pre-reactive complex for the protonolysis reaction Rh(NH2)F5 + NH3 → Rh(NH2)2F4 + HF in the gas phase, in the doublet electronic state / ωB97X-D3(BJ) (remark: spin-contaminated) / separation of the hydrogen and fluorine atoms between which the reaction forms a bond: 1.85 Å / H-F Mayer bond order (bond formed by the reaction): 0.07
bare TiN(100) surface, surface N atom (bonded to 5 Ti, and to W of the adsorbate; level with the adsorbate-free surface's top heavy atom) beside the adsorbed product of the step W(NtBu)2(NMe2)2 → W(NtBu)2(NMe2)* + NMe2*, areal coverage of 0.86 per square nanometer / PBEsol ΔSCF on r2SCAN+rVV10 geometries (remark: its lab check passed, but had no case like this; the product may have lower forms) / N 1s binding energy (referenced to the Fermi level, calibrated to one measured line): 397.92 eV / ΔBE(N 1s) vs. the substrate peak: 0.49 eV
amorphous HfO2 with 6.7 F per nm², etch step *HfF4 + HCl(g) → *HfF4-Cl + H (on 1 O), where Cl is shared with Hf (HCl splitting its H-Cl bond), at a site where one Hf atom starts bonded to O at 1.96, O at 2.03, O at 2.03, F at 2.16, F at 2.18, F at 2.25, F at 2.43 Å, 1.19 nm² cell / r2SCAN+rVV10 (remark: one patch of a glass that a learned potential made; one site of one small amorphous model; other bonds change too; the product isn't quite the equation's; the surface is metastable, as it has a lower form) / difference in zero-point vibrational energy between the product and the separated reactants: 0.17 eV
isolated Ti adatom on strained Ru(0001) (in-plane εxx = εyy = −1.5%) / r2SCAN+rVV10 (remark: this method missed its lab check on metal adatoms) / adsorption energy relative to the free atom (negative = bound): -5.804 eV
TiSi2 (space group Cmcm), free-standing 1.51 nm diameter [001] nanowire, 45 atoms per repeat, as Ti15Si30 / RPBE on rescaled r2SCAN geometries / highest atom-resolved magnetic moment: 0.28 μB / minimum local magnetic moment (negative if antiparallel to the largest): -0.02 μB / net magnetic moment per 45-atom cell (sum of atomic moments): 0.72 μB
clean hexagonal La2O3(0001), reacted SiCl4 (split into Cl3Si (on La and O) and Cl (on La)), areal coverage of 0.83 per square nanometer / r2SCAN on r2SCAN+rVV10 geometries (remark: other products may be lower) / adsorbate-induced vacuum level shift relative to the adsorbate-free surface: 0.54 eV
the aqueous cleavage of the Zn-O bond of Zn(OH)(H2O)2-OIn(OH)2(H2O) (a cluster model of an oxide of In, Ga, Zn or Sn, such as IGZO or ITO) by water, 3 further explicit waters, in pure water, hydrolysis / LC-ωPBE-D3(BJ)/SMD//B3LYP-D4 (remark: this method missed its lab check; the metal has fewer neighbors than in many solids, so may react far more easily than its film; the metal may hold too few waters; ωB97M-V's barriers on metals are below measured ones; forms with a further bridge, which can be much lower, were left out) / largest free energy barrier at 25 °C measured from the reactants or any preceding minimum: 43.3 kJ mol⁻¹ / log10 k (Eyring, per bond, k in s⁻¹, 25 °C, pure water): 5.2
wet-etch step in which aqueous F⁻ breaks the Ti-N bond of TiF3-NHTi(OH)3 (a surface cluster model of surface-oxidized titanium nitride), 3 additional explicit water molecules, 1 M etchant, pathway in which the metal first binds the incoming group / ωB97M-V/SMD//B3LYP-D4 (remark: this method missed its lab check; the metal has fewer neighbors than in many solids, so may react far more easily than its film; the metal may hold too few waters; ωB97M-V's barriers on metals are below measured ones; forms with a further bridge, which can be much lower, were left out) / in vacuo electronic energy contribution to the free energy of activation at 25 °C: -10.9 kJ mol⁻¹ / implicit solvation contribution to the free energy barrier at 25 °C: 45.9 kJ mol⁻¹ / contribution of the zero-point energy change to the free energy of activation at 25 °C: -3.4 kJ mol⁻¹ / thermal enthalpy term in the activation free energy at 25 °C: -2.5 kJ mol⁻¹ / entropic contribution (−TΔS‡) to the Gibbs free energy of activation at 25 °C: 5.3 kJ mol⁻¹
monoclinic (P21/c) Hf0.5Zr0.5O2 with La on 6.25% of the cation sites and W on 3.12% of the cation sites, stress-free, one quasi-random Zr15Hf14La2WO64 cell / HSE06 (remark: not checked against measurements) / minimum pseudocubic lattice parameter: 5.179 Å / middle pseudocubic lattice parameter: 5.203 Å / long-axis lattice parameter of the pseudocubic cell: 5.367 Å
fluorinated anatase TiO2(101) bearing F at 5.2 terminal and 5.2 bridging sites per nm², surface Ti atom (bonded to 2 F and 4 O, and to O of the adsorbate; 1.4 Å below the adsorbate-free surface's top heavy atom) beside intact adsorbed iPrOH, areal coverage of 0.86 per square nanometer / r2SCAN+rVV10 / minimum bond distance r_min(Ti–F): 1.76 Å / max. Ti-F bond distance: 1.96 Å / minimum bond distance r_min(Ti–O): 1.89 Å / max. Ti-O bond distance: 2.23 Å / substrate–adsorbate bond distance d(Ti–O): 2.15 Å
TiN(111)–Hf0.5Zr0.5O2–TiN(111) sandwich structure with Hf0.5Zr0.5O2 in the orthorhombic phase, O atom (bonded to 1 Zr at 2.02 Å and 3 Ti at 2.07 to 2.12 Å; 2.9 Å from the defect's centre; 1.1 Å outside the electrode's outer plane that the polarization points towards) at Cl on O's site (1.6 Å into the orthorhombic Hf0.5Zr0.5O2 from the electrode's outer plane that the polarization points towards) in a stack / r2SCAN ΔSCF (remark: atoms' shifts narrowly missed their lab check; one small model of the interface; includes a wider rearrangement of the stack; atoms move off their sites; the stack's own moments are left out) / defect-induced shift in the O 1s binding energy of the same atom: 0.31 eV
perovskite SrHfO3 with 2 Er for Hf and 1 O vacancy in 8 formula units, lowest arrangement found, stress-free, space group Pm, pseudocubic axes a ≤ b ≤ c / LDA (remark: not checked against measurements; includes local shifts around the defects) / avg. Hf polar shift ∥ a: 0.000 Å / mean polar off-centring of hafnium along the b axis: 0.025 Å / site-averaged Hf polar displacement δc: 0.028 Å / ionic dipole moment per unit volume from formal charges: 3.3 μC cm⁻²
decomposition of surface-bound CHCF2 to surface-bound CCF2 and hydrogen adatom on Rh(100) / RPBE//rev-vdW-DF2 / intrinsic activation energy of the surface step, from the adsorbed reactant: 0.36 eV
4-layer WSe2 slab with the stacking sequence AbA BcB CbC AcA, stacking listed bottom to top, anions in uppercase / optB86b-vdW (remark: not checked against measurements; sensitive to the choice of valence shells) / areal binding energy per interlayer interface: 25.00 meV/Å²
(101) surface of α-cristobalite SiO2 with 4.9 Q³ silanols/nm², band of the bend of OH bonded to Si (the higher in wavenumber of 2 such; one mode per cell) at the reacting site after the step O-H* + SiMe3(NEt2) → O-SiMe2(NEt2)* + CH4, cell area 1.6 nm² / r2SCAN+rVV10 (remark: such values missed their lab check in r2SCAN+rVV10; the product may have lower forms) / harmonic vibrational frequency: 1268 cm-1
rutile GeO2 (space group P42/mnm), Cr on Ge's site, net spin 2 μB at charge 0 and 3 μB at charge -1 / HISS / mass-weighted displacement ΔQ between charge states 0 and -1: 0.94 amu^½ Å / maximum displacement of any atom between the q = 0 and q = -1 geometries: 0.08 Å
amorphous Al2O3 on an amorphous In3GaZn2O8 substrate, O atom (bonded to 1 W at 1.77 Å and 1 Zn at 2.22 Å with an angle of 101°; bonded to the added W; 6.4 Å into the amorphous In3GaZn2O8 from the other interface) at W on In's site with added H (charge +4; 7.1 Å into the amorphous In3GaZn2O8 from the interface) in a stack / r2SCAN ΔSCF on HSE06 geometries (remark: atoms' shifts narrowly missed their lab check; one small model of the interface; includes a wider rearrangement of the stack) / O 1s BE shift (reference: mean peak position inside the amorphous In3GaZn2O8, defect absent): 1.35 eV
MgZnO2 (Pmc21) with 12.5% of the Mg sites occupied by W (2.6×10²¹ cm⁻³), ordered-alloy model without spin-orbit coupling, periodic arrangement of neutral dopant atoms, undoped bulk r2SCAN cell dimensions / HSE06 on r2SCAN geometries (remark: not checked against measurements) / calculated Eg (undoped host): 3.845 eV
alpha-alumina (space group R-3c, No. 167), Bi dopant on an Al site, charge +2, no free-carrier scattering, 1e20 defects/cm³, averaged over directions / PBEsol (partly with r2SCAN force constants) + T-matrix and Boltzmann transport (remark: the same calculation in r2SCAN missed its lab check on dopants that give free carriers; the defect's scattering is probably a little low; may not be converged in the phonon mesh) / κL (300 K, defect IFC perturbation only): 31.1 W/m·K
amorphous GaZnO_x (Ga/Zn = 1/2), O atom (bonded to 1 Ga and 3 Zn; 3.30 Å from the defect) at an O vacancy (charge +2; the missing O was bonded to 3 Zn; nearest metals Zn at 1.8 Å, Zn at 1.9 Å, Ga at 3.0 Å, Ga at 3.1 Å and Ga at 3.2 Å) / r2SCAN (remark: not checked against measurements; a learned potential made the glass; includes a lasting rearrangement of the glass; without the cell's charged background, about 0.2 eV higher per unit of positive charge; with the core hole its sign may differ) / initial-state oxygen 1s core-electron binding energy minus its mean value in the film without defects: 0.68 eV / initial-state contribution to the O 1s binding energy shift, referenced to the same atom with no defect present: 0.25 eV
a-InGaZnO4 model prepared by cooling at 3 K/ps, O atom (bonded to 2 Ga and 2 Zn at 1.84 to 2.14 Å), quenched sample no. 6, free of defects / r2SCAN (remark: such values missed their lab check; a learned potential made the glass; the sign means little, as η is near 1) / electric quadrupole coupling constant C_Q of the O-17 nucleus: -1.88 MHz / quadrupolar asymmetry: 0.94
non-crystalline GeSe, reaction Ge-Se + H2 → Ge-H + H-Se of one molecule with one Ge-Se bond, one selected typical bond of 2.4 Å, first shell of 2 Se and 2 Ge around the attacked Ge and 2 Ge around the departing Se, whose bond angle is 96° / r2SCAN+rVV10 (remark: this method missed its lab check on reaction energies; a learned potential made the glass) / E(product) − E(empty glass) − E(free molecule): 1.11 eV
PtSi (space group Pnma), MnP-type structure, axes b < a < c, in shear on (101) along [010], other stresses relaxed / RPBE (remark: the same calculation in r2SCAN missed its lab check; in r2SCAN the structure is unstable, or nearly so, even before it's strained; earlier instabilities weren't tested) / ideal shear strength (first maximum of the true stress): 5.61 GPa
GaF3(01-12) at its fivefold site, reaction Ga* + F* + Htfac(g) → Ga(tfac)* + HF(g) (tfac = trifluoroacetylacetonate) at a top Ga atom (originally bonded to 5 F), 2.01 nm² cell / r2SCAN+rVV10 (remark: not checked against measurements) / ΔE of ligand uptake: -1.23 eV
Ta(NtBu)(NEt2)3 adsorbed on fluorinated bixbyite In2O3(111), with 3.4 bridging F per nm², undissociated, 0.56 molecules/nm² / r2SCAN+rVV10 (remark: a bond of the surface opens) / slab deformation energy: 2.78 eV / molecular deformation energy on adsorption: 2.26 eV / interaction energy of the deformed adsorbate and surface: -6.86 eV / change in nonlocal dispersion energy on adsorption: -1.38 eV
O dangling bond (back-bonded to two Hf atoms) with added H near the amorphous HfO2/monolayer MoS2 interface, 1.2 Å deep in a-HfO2, measured from interface 1 / HISS (remark: one site in one model; a lower structure may be missing; not checked against measurements) / energy released on binding a free H atom, with the defect in charge state 0 both before and after: 5.31 eV / Eb (>0 bound, free H atom reference) with EF at the VBM of ML MoS2: 4.71 eV / binding energy relative to a free H atom, positive if bound, Fermi level at the gap center of 1L MoS2: 4.43 eV / energy released on binding a free H atom, Fermi level at the conduction band minimum of monolayer MoS2: 3.36 eV
amorphous InGaZnO_x (In/Ga/Zn molar ratio 1/4/1), O atom (bonded to 2 Ga and 1 Zn; 2.99 Å from the defect) at an O vacancy holding one H (charge -1; as H on metal; the missing O was bonded to 1 In, 2 Ga and 1 Zn; nearest metals Ga at 1.7 Å, Zn at 2.1 Å, In at 2.3 Å, Ga at 2.6 Å and Ga at 3.4 Å) / r2SCAN (remark: such values missed their lab check; a learned potential made the glass; metals trap two of the electrons, and in HSE06 such forms are almost never as stable as charge +1; includes a lasting rearrangement of the glass; the sign means little, as η is near 1) / electric quadrupole coupling constant C_Q of the O-17 nucleus: -3.17 MHz / quadrupolar asymmetry: 0.93
GeO2 on (001) germanium, O atom (bonded to 2 Ge at 1.74 to 1.76 Å with an angle of 151°; 3.0 Å from the defect's centre; 1.3 Å into the amorphous GeO2 from the interface) at an O vacancy (charge 0; 0.1 Å into the amorphous GeO2 from the interface) in a stack / r2SCAN ΔSCF on HSE06 geometries (remark: atoms' shifts narrowly missed their lab check; one small model of the interface) / O 1s BE shift (reference: mean peak position inside the amorphous GeO2, defect absent): -0.70 eV
fluorinated monoclinic HfO2(-111), with 18.3 F per nm², top Hf atom (originally bonded to 6 F; already out on the surface, 6.3 Å from its lattice site) carrying 2 py (py = pyridine), in a rebuilt form of the surface, 1.31 nm² cell / r2SCAN+rVV10 (remark: crowded by its periodic images; the surface has many rebuilt forms, and lower ones may exist; the surface is metastable, as it has a lower form) / atoms-in-molecules (AIM) Bader charge of Hf: 2.81 e / overall QTAIM (Bader) charge of the ligands: 0.33 e / displacement of the Hf atom away from the surface: -0.19 Å / smallest bond length linking the hafnium atom to the surface: 2.11 Å / CN of Hf to the surface (remaining bonds, excluding ligands): 3
amorphous Si2N2O with NH2, OH and NH surface densities of 1.7, 3.4 and 3.4 nm⁻², respectively, etch step (*O)Si(OH)3 + H2O(g) + H2O(g) → *OH + H2O(g) + Si(OH)4(g) (H2O breaking the last Si-O back bond, with a second H2O as the proton's relay; once the site has reacted with 2 H2O), scission of the 1.68 Å bond at the Si with starting Si-O bonds of 1.62, 1.63, 1.63 and 1.68 Å, in-plane cell area 1.18 nm² / r2SCAN+rVV10 (remark: its edge-sharing tetrahedra may be unusually reactive; one patch of a glass that a learned potential made; one site of one small amorphous model; the surface is metastable, as it has a lower form) / interatomic distance between the newly bonded O and H atoms in the product: 0.97 Å
gaseous SnHCl, name: chlorohydridotin / binary-encounter-Bethe (BEB) theory on G0W0 levels//ωB97X-D3(BJ) (remark: not checked against measurements) / electron energy at the peak of the ionisation cross section: 56 eV
elementary step SiH2I2* → SiH2I* + I* on CoSi2(111) (Si termination) with CO pre-adsorbed at 3.6 per nm², surface cell area 1.12 nm² / harmonic transition-state theory on r2SCAN+rVV10//rev-vdW-DF2 (remark: the same calculation in rev-vdW-DF2 missed its lab check on clean surfaces' barriers) / log10 k_fwd (s⁻¹) at 200 °C: 7.9 / log10 k_fwd (s⁻¹) at 300 °C: 8.6 / log10 k_fwd (s⁻¹) at 400 °C: 9.1 / log10 kb (s⁻¹ per site, unit coverages) at 300 °C: -0.2